Calculated properties

With r²SCAN, we obtain for a neutral Cu vacancy (next to 10 Cu and 2 Rh) in Cu7Rh in Fm-3m (periodic cell with 32 atoms) an average displacement of first-nearest-neighbor atoms away from the defect site of -0.022 Å and a largest atomic shift in the host crystal of 0.042 Å. With r²SCAN, we obtain for neutral antisite Ag on the Sc sublattice (next to 7 Ag, 1 Ir and 6 Sc) in Ag5IrSc6 in Immm (periodic cell with 24 atoms) an average displacement of first-nearest-neighbor atoms away from the defect site of 0.020 Å and a largest atomic shift in the host crystal of 0.249 Å. Calculations on a neutral N vacancy (site 3 of 5) in Al3Ga2N5 in R3m (periodic cell with 40 atoms) with r²SCAN yield an average displacement of first-nearest-neighbor atoms away from the defect site of -0.065 Å and a largest atomic shift in the host crystal of 0.074 Å. Calculations on neutral antisite Pd on the Ge sublattice in GePdTe in P213 (periodic cell with 24 atoms) with r²SCAN yield an average displacement of first-nearest-neighbor atoms away from the defect site of 0.012 Å and a largest atomic shift in the host crystal of 0.326 Å. Calculations on neutral antisite Cu on the Au sublattice in As2AuCs4Cu in C2/m (periodic cell with 32 atoms) with r²SCAN yield an average displacement of first-nearest-neighbor atoms away from the defect site of -0.163 Å and a largest atomic shift in the host crystal of 0.196 Å. Calculations on a neutral B vacancy in Ag2BPd6 in Fm-3m (periodic cell with 36 atoms) with r²SCAN yield an average displacement of first-nearest-neighbor atoms away from the defect site of -0.065 Å and a largest atomic shift in the host crystal of 0.065 Å. With r²SCAN, we obtain for a neutral C vacancy in AlC2SbZr4 in P-6m2 (periodic cell with 32 atoms) an average displacement of first-nearest-neighbor atoms away from the defect site of 0.073 Å and a largest atomic shift in the host crystal of 0.116 Å. With r²SCAN, we obtain for neutral antisite Ca on the Pd sublattice (5-fold site) in AgCa2Pd3Sb4 in P-4m2 (periodic cell with 30 atoms) an average displacement of first-nearest-neighbor atoms away from the defect site of 0.300 Å and a largest atomic shift in the host crystal of 0.483 Å. Calculations on a neutral Pt vacancy in Al6BaPt in P4/mmm (periodic cell with 32 atoms) with r²SCAN yield an average displacement of first-nearest-neighbor atoms away from the defect site of 0.004 Å and a largest atomic shift in the host crystal of 0.064 Å. With r²SCAN, we obtain for neutral antisite Mg on the Sn sublattice (site 1 of 2) in HgMgSe4Sn2 in P2/m (periodic cell with 32 atoms) an average displacement of first-nearest-neighbor atoms away from the defect site of -0.127 Å and a largest atomic shift in the host crystal of 0.192 Å. With r²SCAN, we obtain for neutral antisite Y on the La sublattice in La2OY2 in P4/mmm (periodic cell with 30 atoms) an average displacement of first-nearest-neighbor atoms away from the defect site of -0.206 Å and a largest atomic shift in the host crystal of 0.206 Å. With PBEsol, we obtain for a neutral Rb vacancy in CsRbH2 in Cmmm (under +1.2% of biaxial strain in the (110) plane, 32-atom cell) an average displacement of first-nearest-neighbor atoms away from the defect site of 0.156 Å and a largest atomic shift in the host crystal of 0.365 Å. Calculations on a neutral Ni vacancy (site 1 of 3) in Ni7V in P-6m2 (periodic cell with 24 atoms) with r²SCAN (remark: doubtful) yield an average displacement of first-nearest-neighbor atoms away from the defect site of -0.023 Å and a largest atomic shift in the host crystal of 0.031 Å. Calculations on a neutral Si vacancy in UOs2Si2 in C2/m (30-atom cell) with PBEsol yield an average displacement of first-nearest-neighbor atoms away from the defect site of -0.256 Å and a largest atomic shift in the host crystal of 0.504 Å. Calculations on a neutral Zr vacancy in GeZr in Cmcm (periodic cell with 24 atoms) with r²SCAN yield an average displacement of first-nearest-neighbor atoms away from the defect site of -0.099 Å and a largest atomic shift in the host crystal of 0.209 Å. With r²SCAN, we obtain for a neutral S vacancy in CaO4S in I41/a (periodic cell with 24 atoms) an average displacement of first-nearest-neighbor atoms away from the defect site of -0.266 Å and a largest atomic shift in the host crystal of 1.149 Å.